Calculated properties

With r²SCAN, we obtain for α-NbPd3 (r2SCAN-relaxed structure) a ρ₀λ product along a (constant mean free path approximation) of 11.6 ×10⁻¹⁶ Ω m², a ρλ along the c axis at constant λ of 19.6 ×10⁻¹⁶ Ω m² and a resistivity scaling figure of merit ρλ (constant-λ approximation, from orientation-averaged σ) of 13.4 ×10⁻¹⁶ Ω m².
With r²SCAN, we obtain for antiperovskite La3AlC (r2SCAN-relaxed structure) a ρλ at constant λ of 31.9 ×10⁻¹⁶ Ω m².
Calculations on pentatungsten trisilicide (I4/mcm) with PBEsol (remark: not checked against measurements) yield a ρ₀λ product along a (constant mean free path approximation) of 14.4 ×10⁻¹⁶ Ω m², a ρλ along the c axis at constant λ of 16.8 ×10⁻¹⁶ Ω m² and a directionally averaged resistivity–mean free path product, constant-λ approximation of 15.2 ×10⁻¹⁶ Ω m².
With HSE06, we obtain for CaRh2Ge2 (I4/mmm) (remark: not checked against measurements) a ρ₀λ product along a (constant mean free path approximation) of 22.4 ×10⁻¹⁶ Ω m², a ρλ along the c axis at constant λ of 13.9 ×10⁻¹⁶ Ω m² and a directionally averaged resistivity–mean free path product, constant-λ approximation of 18.6 ×10⁻¹⁶ Ω m².